According to LDA, a neutral H interstitial in Zr6VSb2 in P31m (27-atom cell, from the pure elements) (remark: doubtful: it includes the strain energy of another functional's geometry) has a formation energy of -1.09 eV.
According to HSE, a neutral Se-on-Te antisite (Se_Te) (site 1 of 6) in Mo3WSe2Te6 in Cm (24-atom supercell, referenced to the pure elements) (remark: doubtful: it includes the strain energy of another functional's geometry) has a formation energy of -0.57 eV.
At the vdW-DF3-opt1 level, a neutral Ag monovacancy (V_Ag) in Ag2Pd9Pt in P4/mmm (24-atom supercell, referenced to the pure elements) (remark: doubtful: it includes the strain energy of another functional's geometry) shows a formation energy of 1.72 eV.
According to GGA-PBEsol, a neutral O monovacancy (V_O) in HfScBa2O6 in Fm-3m (30-atom supercell, referenced to the pure elements) has a formation energy of 0.49 eV.
According to r2SCAN+D3(BJ)+SOC, a neutral Mg-on-Zn antisite (Mg_Zn) in ZnMg2Sb2 in P3m1 (45-atom supercell, referenced to the pure elements) (remark: doubtful: it includes the strain energy of another functional's geometry) has a formation energy of -0.83 eV.
According to GGA-PBEsol, a neutral Li monovacancy (v_Li) (site 2 of 3) in VLi3OF5 in P1 (30-atom supercell, referenced to the pure elements) has a formation energy of 3.11 eV.
According to r2SCAN+rVV10, a neutral N monovacancy (V_N) (site 6 of 8) in AlGaIn6N8 in Pm (32-atom supercell, referenced to the pure elements) (remark: doubtful: it includes the strain energy of another functional's geometry) has a formation energy of 1.87 eV.
At the HSE level, a neutral interstitial F atom (F_i) in Ge3Si3N8 in P-6 (28-atom supercell, referenced to the pure elements) (remark: doubtful: it includes the strain energy of another functional's geometry) shows a formation energy of 0.44 eV.
According to LDA, a neutral Ti-on-Cu antisite (Ti_Cu) (site 2 of 2) in Cu3Ti5 in P4/mmm (supercell size: 32 atoms, chemical potential limit: Cu-rich) (remark: doubtful: it includes the strain energy of another functional's geometry) has a formation energy of 0.47 eV.
At the MACE-MPA-0 (machine-learned potential) level, a neutral Ti monovacancy (V_Ti) (site 2 of 3) in Al9Mo3Ti4 in P4/mmm (32-atom supercell, referenced to the pure elements) shows a formation energy of 1.65 eV.
At the SCAN+rVV10 level, a neutral O monovacancy (V_O) (site 3 of 3) in Sc2Ba3O7 in I4/mmm (24-atom supercell, referenced to the pure elements) (remark: doubtful: it includes the strain energy of another functional's geometry) shows a formation energy of 0.16 eV.
According to rVV10, a neutral Ge monovacancy (V_Ge) (site 2 of 3) in Ge3Sb2Se3Te3 in P1 (33-atom supercell, referenced to the pure elements) has a formation energy of 1.37 eV.